{"formula": "bare p(2×2) buckled-dimer (100) surface of germanium modified by adding 0.8 HBr per square nanometer", "case": "recoil ejection of Br from the surface, PKA: outermost Br with 1 Br–Ge bond to the surface, E_PKA = 3.839 eV, direction: outward normal, cell: 1.28 nm², temperature: 0 K, one trajectory", "xc": "r²SCAN molecular dynamics", "height gained by the bromine atom after 18.39 fs [Å]": 0.54, "height gained by the bromine atom after 38.19 fs [Å]": 1.04, "height gained by the bromine atom after 60.19 fs [Å]": 1.50, "height gained by the bromine atom after 90.99 fs [Å]": 2.03, "height gained by the bromine atom after 126.19 fs [Å]": 2.51}